According to DFT-r2SCAN, Tl<sub>2</sub>O<sub>6</sub>BrCl in R3m, #160 (remark: doubtful) has a hole conductivity effective mass (directional harmonic mean) of 1.493 mₑ.